Calculated properties

* Y4Mg (I4/mmm): r²SCAN bare conduction-electron plasma energy Ep 2.76 eV, minimum unscreened plasma energy over polarizations 1.38 eV, first (lowest) plasmon energy 11.92 eV, solar-weighted absorptance of an optically thick sample 45 %, T_lum (film thickness 10 nm) 28 %, bandwidth of hyperbolic dispersion 0.00 eV
* C9H14BrNO (Cc): r²SCAN+rVV10 n(N 2p) per atom summed over filled states 2.6, band center ε_2p − E_VBM of occupied N states -6.62 eV, n(Br 4p) per atom summed over filled states 5.1, band center ε_4p − E_VBM of occupied Br states -2.41 eV
* bismuth sesquioxide (Pbcn): r²SCAN+rVV10 electron effective mass 0.90 m0
* Ru2RhPt6 (C2/m): r²SCAN density of states at the Fermi energy including spin-orbit interaction 1.28 per eV per atom, cohesion energy calculated with SO coupling 5.36 eV/atom